Simulation summary

Crystal	Space group	System	Functional	Remark	Result	experiment
L12 Pd₃Fe	-	FM state	DFT-r2SCAN	-	electronic density of states near the Fermi level (within about 0.4 eV) 0.737 states/eV per atom; electron spin polarization in an energy window around E_F -48.73 %; maximum local spin moment 3.507 Bohr magnetons	Pd3Fe (AuCu3 type, Pm-3m): ordered moment = 2.73 μB (for Fe, literature value, atomic order possibly incomplete)
MnAl2Ge	Cmcm	spins alternating (001) planes	DFT-r2SCAN	-	electronic density of states near the Fermi level (within about 0.4 eV) 0.255 states/eV per atom; maximum local spin moment 1.670 Bohr magnetons; energy relative to the FM-initialized state -68.22 meV per Mn atom	-
triclinic Cu₂SrAsF₈	P1̄, No. 2	-	DFT-PBEsol	doubtful: the average over energy may be far from the value at the Fermi level itself, and can even change the other way	electronic density of states near the Fermi level (within about 0.4 eV) 0.222 states/eV per atom	-
Sr2Cu2O5	Pbam	-3% uniaxial strain along [001]	DFT-r2SCAN	-	electronic density of states near the Fermi level (within about 0.4 eV) 0.332 states/eV per atom; uniaxial normal stress (compression negative) -5.497 GPa	-
monoclinic PdPtFe₆	Cm, No. 8	-	DFT-r2SCAN	-	electronic density of states near the Fermi level (within about 0.4 eV) 0.705 states/eV per atom; electron spin polarization in an energy window around E_F -62.50 %; maximum local spin moment 3.110 Bohr magnetons	-
hexagonal Ti₂Ta	P6₃/mmc, No. 194	-	DFT-HSE06	-	electronic density of states near the Fermi level (within about 0.4 eV) 0.918 states/eV per atom	-
Hf3Fe2Ni	I4/mmm	I4/mmm order with 67% unlike pairs	DFT-r2SCAN	-	electronic density of states near the Fermi level (within about 0.4 eV) 0.686 states/eV per atom; relative energy vs. P4/mmm ordering 5.963 meV/atom	-
tetragonal Sn₃InNi₂	P4₂/mcm, No. 132	-	AM05	-	electronic density of states near the Fermi level (within about 0.4 eV) 0.371 states/eV per atom	-
orthorhombic CoBaO₂	Cmme, No. 67	+1.5% (010) biaxial strain, out-of-plane dimension fixed	DFT-PBEsol	-	electronic density of states near the Fermi level (within about 0.4 eV) 0.825 states/eV per atom; maximum local spin moment 2.049 Bohr magnetons; average in-plane stress (tensile positive) 3.473 GPa	-
orthorhombic IrNb	Pmma, No. 51	-	rVV10	-	electronic density of states near the Fermi level (within about 0.4 eV) 0.915 states/eV per atom	-
Fe2CoNiB4	Pm	Pm order	DFT-PBEsol	doubtful: it relaxed to a cell whose proportions differ from the given one's by over 8%	electronic density of states near the Fermi level (within about 0.4 eV) 0.477 states/eV per atom; electron spin polarization in an energy window around E_F -11.73 %; maximum local spin moment 0.746 Bohr magnetons; relative energy vs. Amm2 ordering -3.882 meV/atom	-
trigonal Zn₂Au₂Pb₃P₄	P3̄m1, No. 164	under +1.2% shear between [112̄0] and [0001]	DFT-PBEsol	-	electronic density of states near the Fermi level (within about 0.4 eV) 0.197 states/eV per atom; energy relative to the unstrained structure 0.278 meV/atom; σ_shear 0.343 GPa	-
trigonal VMo₂WSe₈	P3m1, No. 156	-	DFT (LDA)	doubtful: the smearing may have much effect on the result	electronic density of states near the Fermi level (within about 0.4 eV) 0.234 states/eV per atom; electron spin polarization in an energy window around E_F -3.59 %; maximum local spin moment 0.515 Bohr magnetons	-
orthorhombic Al₄CoLa	Cmcm, No. 63	-	vdW-DF3-opt2	-	electronic density of states near the Fermi level (within about 0.4 eV) 0.458 states/eV per atom	-
Sn2Ta2SSe7	P3m1	-	MS0	-	electronic density of states near the Fermi level (within about 0.4 eV) 0.319 states/eV per atom	-
tetragonal Fe₂TiSr₃O₉	P4/mmm, No. 123	-	WC	-	electronic density of states near the Fermi level (within about 0.4 eV) 0.207 states/eV per atom; electron spin polarization in an energy window around E_F -27.15 %; maximum local spin moment 2.756 Bohr magnetons	-
Rh2CuNiAl2	Cmmm	-	DFT (LDA)	-	electronic density of states near the Fermi level (within about 0.4 eV) 0.582 states/eV per atom	-
orthorhombic Rh₁₀CrV	Imm2, No. 44	-	DFT-HSE06	-	electronic density of states near the Fermi level (within about 0.4 eV) 0.825 states/eV per atom	-
trigonal V₂Mo₂STe₇	P3m1, No. 156	-	DFT (LDA)	-	electronic density of states near the Fermi level (within about 0.4 eV) 0.467 states/eV per atom; electron spin polarization in an energy window around E_F -10.60 %; maximum local spin moment 0.947 Bohr magnetons	-
monoclinic Ni₃CoTi₄	Cm, No. 8	ordering with Cm symmetry, 25% of pairs unlike	DFT-r2SCAN	-	electronic density of states near the Fermi level (within about 0.4 eV) 0.715 states/eV per atom; energy relative to the Cm ordering with 50% unlike pairs -6.294 meV/atom	-
Ti2NbNi3Cu3Al3	Imm2	at 15 GPa	DFT-HSE06	-	electronic density of states near the Fermi level (within about 0.4 eV) 0.205 states/eV per atom	-
orthorhombic Ni₆PdMn₂Fe₃	Pmm2, No. 25	-	HSE12s	doubtful: the cell isn't fully relaxed	electronic density of states near the Fermi level (within about 0.4 eV) 0.386 states/eV per atom; electron spin polarization in an energy window around E_F -38.68 %; maximum local spin moment 4.379 Bohr magnetons	-
tetragonal Np₂Te₅	P4₂/nmc, No. 137	+1.5% [110] uniaxial strain	optB86b-vdW	-	electronic density of states near the Fermi level (within about 0.4 eV) 1.772 states/eV per atom; electron spin polarization in an energy window around E_F 87.70 %	-
triclinic Sn₃Ga₂Cd₂	P1̄, No. 2	-	DFT-PBEsol	-	electronic density of states near the Fermi level (within about 0.4 eV) 0.426 states/eV per atom; energy relative to the P1̄ ordering with 50% unlike pairs 0.003 meV/atom	-